Simulation summary

1. wurtzite ZnO with 4.17% Na and 4.17% B on the cation sublattice, stress-free, one quasi-random Zn44Na2B2O48 cell: HSE06 (remark: not checked against measurements) √(C$_{33}$^D/ρ) 6.49 km s⁻¹
2. titanium-doped HfO$_{2}$, monoclinic P21/c polymorph, 6.25% cation-site doping, clamped to the polar phase's (001) plane at +2% biaxial strain, in its own lowest orientation, one quasi-random Hf30Ti2O64 cell: r²SCAN+rVV10 ECN(Ti) 5.6, d$_{mean}$(Ti), bond length 2.000 Å, ECN(Hf) 6.7, d$_{mean}$(Hf), bond length 2.121 Å, ECN(O) 3.4, d$_{mean}$(O), bond length 2.116 Å
3. TS for inward diffusion of N at Ru(10$\bar{1}$0), 1.4 N atoms/nm², between its most stable site on the surface and that up to 2.15 Å deep: rev-vdW-DF2 lower of the two N vibrational frequencies perpendicular to the path (host atoms fixed) 474 cm⁻¹, ν$_{⊥}$(N) (higher of two modes perpendicular to the path, fixed host) 752 cm⁻¹
4. clean (110) facet of Mo, reaction MoOF4 → MoF4* + O* at a full inhibitor layer of acetylacetone (enol) (bound by Hacac → C5H7O2* + ½ H2; 3.3 per nm²), 1.54 nm² cell: rev-vdW-DF2//r²SCAN+rVV10 (remark: not checked against measurements; from a constrained structure, not a true saddle; the adsorbed precursor is ionized, so this holds only at about one per cell) energy barrier with respect to the adsorbed state 1.55 eV